First-principles data

GGA-PBEsol gives NaCrSe2 (R-3m, No. 166) a maximum site-projected spin moment of 2.967 Bohr magnetons, a magnetocrystalline anisotropy energy E_MCA (positive favors an easy axis) of 0.007 meV atom⁻¹, a MCA energy density (+ easy axis, − easy plane) of 0.057 MJ/m³ and an element-resolved orbital moment for the most magnetic element of 0.005 Bohr magnetons. In the lab, NaCrSe2 (R-3m) shows an ordered moment of 2.3 μB (for Cr, neutron diffraction).
HSEsol predicts that MnBO3 (R-3c, No. 167) (on the lattice of YbBO3) has a maximum site-projected spin moment of 4.265 Bohr magnetons.
GGA-PBEsol predicts that NiBiF5 (C2/c) (spins parallel) has a maximum site-projected spin moment of 1.676 Bohr magnetons.
WC predicts that rutile VO2 (P42/mnm) (spins 90° spiral) (remark: doubtful: differences from other cells or methods may come from unequal k-meshes, smearings or other settings) has a maximum site-projected spin moment of 0.551 Bohr magnetons.
SCAN0 gives CsK2Cr3Te6 (C2/m, No. 12) (spins ferromagnetic) a maximum site-projected spin moment of 3.571 Bohr magnetons.
r2SCAN+SOC gives BaSc2FeO6 (R-3) a maximum site-projected spin moment of 1.850 Bohr magnetons and a highest atom-resolved orbital moment m_L in absolute value of 0.005 Bohr magnetons.
HSE predicts that VMn3Se6 (R-3, No. 148) (+1.6% biaxial strain in the (0001) plane) has a maximum site-projected spin moment of 4.380 Bohr magnetons.
vdW-DF-cx predicts that oxygen (P4_2/mnm, No. 136) has a maximum site-projected spin moment of 1.000 Bohr magnetons.
PBEsol+U+SOC gives Mg2LaNi9 (R-3m) (remark: doubtful) a maximum site-projected spin moment of 0.239 Bohr magnetons.
HSE predicts that Ag3ReF7 (Cm) has a maximum site-projected spin moment of 1.767 Bohr magnetons.
SCAN0 gives CrSCl (P3m1) a maximum site-projected spin moment of 3.111 Bohr magnetons.
HSE06+D3 gives FeGaI6 (Cm, No. 8) (at 1 GPa) a maximum site-projected spin moment of 3.810 Bohr magnetons.
revPBE0 predicts that MnGe2SSe2 (Imm2, No. 44) has a maximum site-projected spin moment of 4.521 Bohr magnetons.
LDA+U predicts that NaPuCO5 (P63/mmc) has a maximum site-projected spin moment of 2.350 Bohr magnetons.
HSE predicts that MoPt2Se3Te3 (Cm, No. 8) has a maximum site-projected spin moment of 2.263 Bohr magnetons.
PBE+U gives EuMn4B4 (P4_2/n, No. 86) a maximum site-projected spin moment of 6.600 Bohr magnetons.
AM05 predicts that CaNiO2 (Pmmn) (at 2 GPa) has a maximum site-projected spin moment of 1.423 Bohr magnetons.
DSH gives HMnOI (Pmc2_1, No. 26) (-3% biaxial strain in the (010) plane) a maximum site-projected spin moment of 4.674 Bohr magnetons.
revTPSS gives Na2SrMnP2O8 (P-3m1, No. 164) a maximum site-projected spin moment of 4.482 Bohr magnetons.
OFR2 gives Ag2FeCuP2O8 (P-4, No. 81) a maximum site-projected spin moment of 3.668 Bohr magnetons.
HISS predicts that Ti2NbMoSe8 (Cm, No. 8) (+1.5% biaxial strain in the (100) plane) has a maximum site-projected spin moment of 0.538 Bohr magnetons.
AM05 predicts that FePd3B4 (Pmm2, No. 25) (spins up-up-down) has a maximum site-projected spin moment of 1.201 Bohr magnetons.
LDA gives manganese(III) chloride (R-3, No. 148) a maximum site-projected spin moment of 3.513 Bohr magnetons.
r2SCAN+rVV10 predicts that MnRuCl6 (C2/m, No. 12) (on the lattice of MnRuBr6) has a maximum site-projected spin moment of 4.536 Bohr magnetons.